Simulation summary

According to DFT (r2SCAN), Mn solute at the (11-21)[1-100] STGB in hcp Ru (1.19 at/nm² of solute) (remark: this method missed its lab check) has a segregation energy from its most stable site in bulk Ru (negative if bound) (most stable site) of -0.37 eV.